DFT results

With r2SCAN+SOC, we obtain for orthorhombic Nb3AlN (Cmcm) a density of states within about 0.2 eV of the Fermi level of 0.529 states/eV per atom.
With HSEsol, we obtain for orthorhombic Sc2GaSb (Cmcm) a density of states within about 0.2 eV of the Fermi level of 0.325 states/eV per atom.
With revTPSS, we obtain for tetragonal Y2NiSnO6 (P4/mmm) a density of states within about 0.2 eV of the Fermi level of 0.122 states/eV per atom and a spin polarisation near the Fermi level of -9.61 %.
Calculations on cubic TaC (+1.6% (001) biaxial strain, out-of-plane dimension fixed) with rVV10 yield a density of states within about 0.2 eV of the Fermi level of 0.331 states/eV per atom, a mean Fermi velocity of 9.229 10⁵ m/s, an energy relative to the unstrained cell of 13.70 meV/atom and a mean in-plane stress, positive in tension of 12.10 GPa.
Calculations on tetragonal Rh3IrAl4 (P4/mmm) (-1% equibiaxial strain in (110)) with LDA yield a density of states within about 0.2 eV of the Fermi level of 0.292 states/eV per atom.
With PBEsol+SOC, we obtain for tetragonal Fe2AgGa3 (P4/mmm) a density of states within about 0.2 eV of the Fermi level of 0.798 states/eV per atom, a largest spin moment on one atom of 0.427 μB and a largest orbital moment on one atom, in size of 0.015 μB.
With r2SCAN, we obtain for tetragonal MoFe2Pt (I-4m2) (remark: doubtful) a density of states within about 0.2 eV of the Fermi level of 0.687 states/eV per atom, a mean Fermi velocity of 2.945 10⁵ m/s, a spin polarisation near the Fermi level of -18.97 %, a largest spin moment on one atom of 2.761 μB and an orbital moment of the most magnetic element of 0.061 μB.
With rev-vdW-DF2, we obtain for monoclinic SnReSe4 (P2/m) a density of states within about 0.2 eV of the Fermi level of 0.657 states/eV per atom, a spin polarisation near the Fermi level of 18.08 % and a largest spin moment on one atom of 0.762 μB.